Fe2O3 (C2) | r²SCAN+U | lead of the lowest order, collinear or not, over parallel spins: 241 meV per magnetic atom